DFT results

Zr₃NaO₂N₂ (P6₃/mmc) was studied in r2SCAN, where its shear modulus equals 103 GPa and its Young's modulus E equals 254 GPa.
IrFeSi (Pnma) was studied in r2SCAN, where its total magnetic moment per atom equals 1.0 μ_B/atom.
Within PBEsol, at the ground state's structure, ScGdRb₂O₄ (P2/m) is found to have an estimated E_C − E_5d(Ce³⁺) of 0.05 eV.
Sr3GeO5 (P4/ncc) was studied in HSE06, where its theoretical minimum direct energy gap equals 4.63 eV.